First-principles data

amorphous 1:3:2 indium-gallium-zinc oxide, Zn atom (bonded to 3 O and 1 H; to 4 O without the defect; 1.80 Å from the defect) at an O vacancy holding two H (charge +2; as one H on metal and a hydroxyl; the missing O was bonded to 1 Ga and 3 Zn; nearest metals Zn at 1.8 Å, Zn at 1.9 Å, Ga at 2.2 Å, Zn at 2.9 Å and Ga at 3.3 Å) by r2SCAN (remark: such values missed their lab check; a learned potential made the glass) → C_Q(⁶⁷Zn) 12.9 MHz, asymmetry η_Q of the quadrupole coupling tensor 0.89
hydroxylated (0001) surface of wurtzite ZnO with 5.6 bridging OH groups per nm², surface Zn atom (bonded to H and 3 O; 1.1 Å below the adsorbate-free surface's top heavy atom) beside intact adsorbed SiH4, 0.92 nm⁻² coverage by r²SCAN ΔSCF on r²SCAN+rVV10 geometries (remark: its lab check passed, but had no case like this; the slab has an unscreened polarization field; at best metastable, as a reacted form is lower; a bond of the surface opens) → ΔBE_final(Zn 2p3/2) vs. substrate peak 0.00 eV
tetragonal Hf0.25Zr0.75O2:Ti (P42/nmc, Ti at 6.25% of cations), zero external stress, random alloy modelled by one Zr23Hf7Ti2O64 SQS by HSE06 on r²SCAN+rVV10 geometries (remark: not checked against measurements) → theoretical electronic band gap (counting any defect levels) 5.1 eV
polar orthorhombic (Pca21) ZrO2 with La on 6.25% of the cation sites and Nb on 6.25% of the cation sites, (001) film at 0% biaxial strain, one quasi-random Zr28La2Nb2O64 cell, uniform polarization reversal with oxygen crossing the cation planes, through Pbcm by LDA (remark: not checked against measurements) → transition-state energy for polarization switching, relative to the initial polar state 121.6 meV per formula unit, ΔE between final and initial polarization states, E_final − E_initial, with dopants kept on their original sites 0.6 meV per formula unit, switched charge density along c divided by two (P_s) 67.6 μC/cm2